DFT results

Li₂AgIn (F4̄3m, #216) by RPBE + Boltzmann transport (remark: the same calculation in r2SCAN missed its lab check) -> electron mean free path at 295 K, as ρλ over the phonon-limited resistivity 10.6 nm, current-weighted electron mean free path at 295 K 11.0 nm
NaTl-type LiAl by RPBE + Boltzmann transport (remark: the same calculation in r2SCAN missed its lab check) -> electron mean free path at 295 K, as ρλ over the phonon-limited resistivity 9.06 nm, current-weighted electron mean free path at 295 K 11.5 nm
CaPt5 (P6/mmm) by PBEsol + Boltzmann transport (remark: the same calculation in r2SCAN missed its lab check) -> electron mean free path at 295 K, as ρλ over the phonon-limited resistivity (along a) 7.16 nm, electron mean free path at 295 K, as ρλ over the phonon-limited resistivity (along c) 6.82 nm, current-weighted electron mean free path at 295 K (along a) 7.97 nm, current-weighted electron mean free path at 295 K (along c) 7.52 nm
4H-Ag by PBEsol + Boltzmann transport -> electron mean free path at 295 K, as ρλ over the phonon-limited resistivity (along a) 46.0 nm, electron mean free path at 295 K, as ρλ over the phonon-limited resistivity (along c) 50.3 nm, current-weighted electron mean free path at 295 K (along a) 48.1 nm, current-weighted electron mean free path at 295 K (along c) 51.3 nm
LiIrAl2 (Fm-3m) by PBEsol + Boltzmann transport (remark: the same calculation in r2SCAN missed its lab check) -> electron mean free path at 295 K, as ρλ over the phonon-limited resistivity 8.91 nm, current-weighted electron mean free path at 295 K 10.3 nm
L12 NbRu₃ (Pm3̄m, #221) by r2SCAN + Boltzmann transport (remark: this method missed its lab check; the mean free path is too short for Boltzmann transport to be reliable) -> electron mean free path at 295 K, as ρλ over the phonon-limited resistivity 3.80 nm, current-weighted electron mean free path at 295 K 4.97 nm
tetragonal YC₂ by PBEsol + Boltzmann transport (remark: the same calculation in r2SCAN missed its lab check) -> electron mean free path at 295 K, as ρλ over the phonon-limited resistivity (along a) 7.61 nm, electron mean free path at 295 K, as ρλ over the phonon-limited resistivity (along c) 8.93 nm, current-weighted electron mean free path at 295 K (along a) 8.28 nm, current-weighted electron mean free path at 295 K (along c) 8.90 nm
B2 TiRe by RPBE + Boltzmann transport (remark: the same calculation in r2SCAN missed its lab check) -> electron mean free path at 295 K, as ρλ over the phonon-limited resistivity 9.62 nm, current-weighted electron mean free path at 295 K 10.8 nm
Heusler MgNi₂In by r2SCAN+SOC + Boltzmann transport (remark: the same calculation in r2SCAN missed its lab check) -> electron mean free path at 295 K, as ρλ over the phonon-limited resistivity 11.6 nm, current-weighted electron mean free path at 295 K 15.4 nm
Li₂RhAl (F4̄3m, #216) by PBEsol + Boltzmann transport (remark: the same calculation in r2SCAN missed its lab check) -> electron mean free path at 295 K, as ρλ over the phonon-limited resistivity 13.5 nm, current-weighted electron mean free path at 295 K 14.0 nm
TiPt8 (I4/mmm) by RPBE + Boltzmann transport (remark: the same calculation in r2SCAN missed its lab check) -> electron mean free path at 295 K, as ρλ over the phonon-limited resistivity (along a) 5.85 nm, electron mean free path at 295 K, as ρλ over the phonon-limited resistivity (along c) 5.88 nm, current-weighted electron mean free path at 295 K (along a) 7.36 nm, current-weighted electron mean free path at 295 K (along c) 7.29 nm
hexagonal WC (P6̄m2, #187) by r2SCAN+SOC + Boltzmann transport (remark: the same calculation in r2SCAN missed its lab check) -> electron mean free path at 295 K, as ρλ over the phonon-limited resistivity (along a) 19.3 nm, electron mean free path at 295 K, as ρλ over the phonon-limited resistivity (along c) 24.1 nm, current-weighted electron mean free path at 295 K (along a) 22.6 nm, current-weighted electron mean free path at 295 K (along c) 27.6 nm